Simulation summary

Compound, Symmetry, Case, Theory, Remark, Surface formation energy [J/m2]
NiGaAlO4, #91, (110) surface, r²SCAN, may be polar, 1.89
Lu4Zr3O12, #2, (111) surface, r²SCAN, -, 1.01
Li2CaGeO4 (lithium calcium germanate), #121, (001) surface, r2SCAN+rVV10, may be polar, 2.26
Sr2GaRuO6, #12, (11-2) surface, r²SCAN, -, 1.31